alpha-quartz SiO2, interstitial O (O_i), charge -1, spin 1/2, about C1 symmetry, nucleus: O with 2 Si at 1.60 Å, 2.73 Å from the atom with the most spin; hybrid DFT (HSE06); site-projected net spin of p character (PAW sphere): 0.007 electrons